GeHfO$_3$ (space group R3m), vanadium on the Hf site, 1 in 9; GAM; net μ$_{spin}$ per cell 0.999 Bohr magnetons; largest single-site spin moment (m$_{max}$) 1.038 Bohr magnetons
Ca$_2$CoTeO$_6$ (space group P2$_1$/c), neutral vacant O site (site 1 of 3), 40-atom cell; DFT (PBEsol); net μ$_{spin}$ per cell 12 Bohr magnetons; largest single-site spin moment (m$_{max}$) 2.477 Bohr magnetons
TiNi$_6$Zn (space group P4/mmm), Cu on the Ni site (site 2 of 2), 1 in 24; DFT (PBEsol) (remark: doubtful: two programs disagree under PBEsol); net μ$_{spin}$ per cell 2.173 Bohr magnetons
zirconium orthogermanate (space group I4$_1$/a), Ca on the Zr site, 1 in 4; r2SCAN+D3(BJ)-ATM; net μ$_{spin}$ per cell 2 Bohr magnetons; largest single-site spin moment (m$_{max}$) 0.227 Bohr magnetons
Zn$_2$SiO$_5$ (space group Imm2), B on the Si site, 1 in 4; MS1; net μ$_{spin}$ per cell 1 Bohr magnetons; largest single-site spin moment (m$_{max}$) 0.173 Bohr magnetons
Ag$_2$ZnSiO$_4$ (space group Pc), Cu on the Zn site, 1 in 4; r2SCAN+D3(BJ)-ATM; net μ$_{spin}$ per cell 1 Bohr magnetons; largest single-site spin moment (m$_{max}$) 0.646 Bohr magnetons
tetragonal perovskite lead(II) titanate, C on the O site (1-fold site), 1 in 18; DFT (PBEsol); net μ$_{spin}$ per cell 2 Bohr magnetons; largest single-site spin moment (m$_{max}$) 0.815 Bohr magnetons
NaAuS$_2$O$_8$ (space group P2$_1$/c), neutral antisite S on the Au sublattice, 48-atom cell; r2SCAN+rVV10; net μ$_{spin}$ per cell 1 Bohr magnetons; largest single-site spin moment (m$_{max}$) 0.249 Bohr magnetons